First-principles data

r2SCAN on r2SCAN+rVV10 geometries run on amorphous ZrO2 network, reaction Zr-O + H2 → Zr-H + H-O of one molecule with one Zr-O bond, scission of a representative 2.12 Å bond, with 7 O around the attacked zirconium and 3 Zr around the leaving oxygen, whose other bonds lie 107° and 108° from it (remark: the same calculation in r2SCAN+rVV10 missed its lab check on reaction energies; a learned potential made the glass; other bonds change too; the search is unsure in glasses with a metal; the attacked bond doesn't fully break) finished: ΔEr with respect to the isolated gas molecule and the empty glass host (exothermic if < 0) = 1.70 eV
rev-vdW-DF2//r2SCAN+rVV10 run on bare cobalt(0001), reaction [C4H9S]* + MoO2Cl2 → Cl* + [C4H9S]MoO2Cl* at a full inhibitor layer of butanethiol (bound by BuSH → C4H9S* + ½ H2; 6.1 per nm²), less one molecule per cell,, A = 1.47 nm² per cell (remark: not checked against measurements) finished: ΔE_rxn (separated reactants → adsorbed products) = -1.32 eV, E(separated products) − E(separated reactants) = 0.96 eV
RPBE//rev-vdW-DF2 run on surface reaction of acac ligands with adsorbed H2O to adsorbed Hacac and OH on Rh(211), Hacac: acetylacetone (enol), acac: acetylacetonate (remark: not checked against measurements) finished: ΔrE for separately adsorbed species = -0.18 eV
HSE06-D3(BJ)//r2SCAN+rVV10 run on amorphous Si3N4 with 4.3 NH2 and 4.3 NH per nm², reaction N-H* + MoCl5 → N-MoCl4* + HCl at a full inhibitor layer of octylphosphonic acid (bound by OctPO3H2 + NH2* → PC8H18O3* + NH3; 4.3 per nm²), less one molecule per cell,, 1.16 nm² cell (remark: not checked against measurements; its edge-sharing tetrahedra may be unusually reactive; one patch of a glass that a learned potential made; the reference layer relaxed to a lower form; the slab has a lower form) finished: E(separated products) − E(separated reactants) = 1.83 eV
HSE06-D3(BJ)//r2SCAN+rVV10 run on amorphous SiO2 with 4.1 OH per nm², reaction [C5H8O2]H* + RuO4 → [C5H8O2]ORuO2(OH)* at a full inhibitor layer of pivalic acid (bound by tBuCOOH + OH* → C5H9O2* + H2O; 2.8 per nm²), less one molecule per cell,, 1.45 nm² cell (remark: not checked against measurements; one patch of a glass that a learned potential made; the slab has a lower form) finished: ΔE_rxn (separated reactants → adsorbed products) = -2.09 eV
rev-vdW-DF2 on r2SCAN+rVV10 geometries run on hydrogenated a-SiCN containing 39 atom % H (Si36N22C28H54 supercell), reaction Si-H + H2 → Si-H + H2 of one molecule with one Si-H bond, attack at Si bearing 1 H, 2 N and 1 C, leaving H attached to 1 Si, at one 1.49 Å bond selected for a low-energy TS (remark: the same calculation in r2SCAN+rVV10 missed its lab check on reaction energies; the glass is a bond-switching model; an exchange, so it measures only a rearrangement of the glass) finished: reaction energy (relative to the gas-phase molecule and pristine glass, by-product in the gas phase, negative if exothermic) = 0.00 eV
RPBE//r2SCAN+rVV10 run on bare cubic TaN(100), distorted, reaction BuPO3H2 → O2P(OH)Bu* + H* (by O-H scission, on the surface's metal atoms; BuPO3H2 = butylphosphonic acid), A = 1.54 nm² per cell (remark: not checked against measurements; a structure isn't fully relaxed; its electronic state is in doubt; the ideal slab's distortion is peculiar to this cell) finished: ΔE_rxn (separated reactants → adsorbed products) = -2.38 eV
optB88-vdW//rev-vdW-DF2 run on carbon-depositing step CCHCH(C)O* → CCHCHO* + C* on the (111) face of iridium (remark: not checked against measurements) finished: ΔrE for separately adsorbed species = -0.86 eV
optB88-vdW//rev-vdW-DF2 run on CH2* dissociation to CH* + H* at the (111) surface of platinum (remark: not checked against measurements) finished: ΔrE for separately adsorbed species = -0.50 eV
rev-vdW-DF2 run on MoO(CH2CHCH2)* dissociation to Mo(CH2CHCH2)* + O* at the (321) surface of molybdenum (remark: this method puts whole depositions too far uphill) finished: ΔrE for separately adsorbed species = -0.17 eV
optB88-vdW//rev-vdW-DF2 run on breakdown of Ru(PF2)(PF3)2 already adsorbed on ruthenium (0001) into Ru(PF2)(PF3)* and PF3* (remark: this method puts whole depositions too far uphill) finished: ΔrE for separately adsorbed species = -0.22 eV
optB88-vdW//rev-vdW-DF2 run on the reaction CH3C(O)2CHC(CH3)O* → acac* + O* on Cu(111), acac: acetylacetonate (remark: not checked against measurements) finished: ΔrE for separately adsorbed species = -0.33 eV
RPBE//rev-vdW-DF2 run on reaction Zr(N(CH3)2)4* → Zr(N(CH3)2)3* + N(CH3)2* on Si-terminated ZrSi2(021) (axes c < a < b) (remark: this method puts whole depositions too far uphill) finished: ΔrE for separately adsorbed species = -0.95 eV
PBE0-D3(BJ) on r2SCAN+rVV10 geometries run on amorphous Al2O3 network, reaction Al-O + HCl → Al-Cl + H-O of one molecule with one Al-O bond, one 1.76 Å bond screened for low product energy, nearest neighbours 4 O for the attacked Al and 3 Al for the leaving O, whose remaining bonds lie 97° and 128° from this one (remark: the same calculation in r2SCAN+rVV10 missed its lab check on reaction energies; a learned potential made the glass; other bonds change too; the search is unsure in glasses with a metal; the molecule splits at another bond first; the attacked bond doesn't fully break) finished: ΔEr with respect to the isolated gas molecule and the empty glass host (exothermic if < 0) = -0.59 eV
rev-vdW-DF2 run on the reaction Ti(CH3)Cl3* + H* → Ti(CH3)Cl2* + HCl* on Si-terminated C54-TiSi2(111) (remark: this method puts whole depositions too far uphill; a pose that displaces a surface atom is lower) finished: ΔrE for separately adsorbed species = 1.29 eV
optB88-vdW//rev-vdW-DF2 run on reaction TiCp(NH)Cl2* → TiCpCl2* + NH* on N/Ti-terminated TiN(100) (remark: this method puts whole depositions too far uphill) finished: ΔrE for separately adsorbed species = 0.60 eV
r2SCAN+rVV10//rev-vdW-DF2 run on CH3C(CH)NCCHN(ads) → CH3C(C)NCCHN(ads) + H(ads) on CoAl(110) with mixed Al/Co termination (remark: not checked against measurements; the energy of spin polarization is rev-vdW-DF2's; the slab's lower magnetic state isn't used) finished: ΔrE for separately adsorbed species = -0.19 eV
HSE06-D3(BJ)//r2SCAN+rVV10 run on bare Si(100), with buckled dimers (p(2×2)), reaction BCl3 → BCl2* + Cl*, 1.18 nm² cell (remark: not checked against measurements) finished: ΔE_rxn (separated reactants → adsorbed products) = -2.45 eV
r2SCAN+rVV10 run on amorphous HfO2 with 6.7 OH per nm², reaction O-H* + Hf(NMe2)4 → O-Hf(NMe2)3* + HNMe2 (Hf(NMe2)4 = tetrakis(dimethylamido)hafnium) at a full inhibitor layer of butylphosphonic acid (bound by BuPO3H2 + OH* → PC4H10O3* + H2O; 3.3 per nm²), 1.19 nm² cell (remark: not checked against measurements; one patch of a glass that a learned potential made) finished: ΔE_rxn (separated reactants → adsorbed products) = 1.17 eV, E(separated products) − E(separated reactants) = 0.01 eV
optB88-vdW//rev-vdW-DF2 run on CH3NHCHCH(ads) → CH3NCHCH(ads) + H(ads) on CoSi(100) with mixed Co/Si termination (remark: not checked against measurements) finished: ΔrE for separately adsorbed species = -0.02 eV
optB88-vdW//r2SCAN+rVV10 run on bare tungsten(110), reaction Hf(MeCp)2Me(OMe) → Hf(MeCp)2(OMe)* + Me* (Hf(MeCp)2Me(OMe) = methoxo(methyl)bis(methylcyclopentadienyl)hafnium), A = 1.13 nm² per cell (remark: not checked against measurements) finished: reaction energy to the adsorbed products relative to the separated reactants (annealed surface) = -3.50 eV
rev-vdW-DF2//r2SCAN+rVV10 run on otherwise unpassivated Si(001)-(2×1) with Ge in the topmost layer, reaction SiH2Cl* → SiH2* + Cl* (decomposition of an adsorbed fragment; the group's Cl moves to a surface Ge atom that is three or more bonds from its site, and its Si atom bonds to a surface Ge atom that is two bonds from its site) at the two atoms of one dimer (Ge-SiH2Cl and Ge-Cl), A = 2.36 nm² per surface cell (remark: not checked against measurements) finished: reaction energy for forming the product at the most favorable site found = 0.09 eV
optB88-vdW//rev-vdW-DF2 run on the reaction MoNCl3* → MoCl3* + N* on Mo/N-terminated β-Mo2N(001) (remark: this method puts whole depositions too far uphill) finished: ΔrE for separately adsorbed species = 0.41 eV
rev-vdW-DF2 on r2SCAN+rVV10 geometries run on amorphous Si2N2O network, reaction Si-O + NH3 → Si-NH2 + H-O of one molecule with one Si-O bond, at one 1.67 Å bond in a bridge with Si–O–Si angle 89°, chosen for an energetically low product, nearest neighbours 2 O and 2 N for the attacked Si and 2 Si for the leaving O (remark: the same calculation in r2SCAN+rVV10 missed its lab check on reaction energies; a learned potential made the glass; other bonds change too) finished: ΔEr with respect to the isolated gas molecule and the empty glass host (exothermic if < 0) = 0.08 eV
rev-vdW-DF2 run on surface reaction Al(N(CH3)2)I(ads) → Al(N(CH3)2)(ads) + I(ads) on Al3Sc(111) with Al/Sc termination (remark: this method puts whole depositions too far uphill) finished: ΔrE for separately adsorbed species = 0.12 eV
r2SCAN+rVV10//rev-vdW-DF2 run on dissociation of adsorbed TaF4 into TaF3* and F* on Si-terminated TaSi2(10-12) (remark: this method puts whole depositions too far uphill) finished: ΔrE for separately adsorbed species = 0.28 eV
optB88-vdW//rev-vdW-DF2 run on the reaction CH3O* → HCHO* + H* on Al/Ni-terminated NiAl(110) (remark: not checked against measurements) finished: ΔrE for separately adsorbed species = 0.67 eV
r2SCAN on r2SCAN+rVV10 geometries run on amorphous Ta2O5 network, reaction Ta-O + H2O → Ta-OH + H-O of one molecule with one Ta-O bond, scission of a representative 2.05 Å bond, with 6 O around the attacked tantalum and 3 Ta around the leaving oxygen, whose other bonds lie 108° and 124° from it (remark: the same calculation in r2SCAN+rVV10 missed its lab check on reaction energies; a learned potential made the glass; other bonds change too; the search is unsure in glasses with a metal; the attacked bond doesn't fully break) finished: ΔEr with respect to the isolated gas molecule and the empty glass host (exothermic if < 0) = 0.17 eV
PBE0-D3(BJ) on r2SCAN+rVV10 geometries run on BSG dielectric containing four boron atoms per 15 silicon atoms (represented by Si30B8O72), reaction B-O + H2O → B-OH + H-O of one molecule with one B-O bond, attack on B with 3 O ligands, at one bond of length 1.36 Å selected for a low TS, leaving O attached to 1 B and 1 Si at 141° relative to the bond (remark: the same calculation in r2SCAN+rVV10 missed its lab check on reaction energies; the glass is a bond-switching model) finished: ΔEr with respect to the isolated gas molecule and the empty glass host (exothermic if < 0) = -0.49 eV
rev-vdW-DF2 run on the reaction Al(acac)(CH3)* → Al(acac)* + CH3* on Al/Ir-terminated IrAl(110), acac: acetylacetonate (remark: this method puts whole depositions too far uphill) finished: ΔrE for separately adsorbed species = 0.25 eV
rev-vdW-DF2//r2SCAN+rVV10 run on a-TiO2 with an OH site density of 4.1 sites/nm², reaction C5H7O2* + H* → Hacac at a full inhibitor layer of acetylacetone (enol) (bound by Hacac + OH* → C5H7O2* + H2O; 2.0 per nm²), A = 1.46 nm² per cell (remark: r2SCAN+rVV10 missed its lab check on layers' densities and losses; one patch of a glass that a learned potential made) finished: energy change of reaction, with the products still adsorbed = 0.27 eV, E_rxn, separated final state = 1.53 eV, ΔE_des (gaseous product) = 1.26 eV